Within vdW-DF2, Ga12TeSe5S4 in P2/m, No. 10 (remark: doubtful: it includes the strain energy of another functional's geometry) is found to have a mixing energy relative to Ga6Se3S2 and Ga6Te3S2 in the R-3m structure of 0.701 meV/atom.